{"compound": "tetragonal Al2CuRh2MnTi2", "space_group": "P-4m2", "method": "r2SCAN meta-GGA", "plasma frequency [eV]": 3.21, "rms Fermi velocity [×10⁵ m/s]": 4.16, "resistivity times mean free path [×10⁻¹⁶ Ω m²]": 20.8, "lowest plasma frequency [eV]": 2.97, "highest plasma frequency [eV]": 3.32, "resistivity times mean free path along best axis [×10⁻¹⁶ Ω m²]": 20.1}